With r2SCAN meta-GGA, we obtain for Fe5Mn2N6O2 [R3m] a bulk elastic modulus of 110 GPa.

Calculations on MgCu2-type SrAl2 [Fd-3m] with r2SCAN meta-GGA yield a bulk elastic modulus of 52 GPa.

With r2SCAN+rVV10, we obtain for HgZnSnGeP4 [I-4] a bulk elastic modulus of 78 GPa.

Calculations on Ti7WC8 [Fm-3m] with r2SCAN meta-GGA yield a bulk elastic modulus of 281 GPa.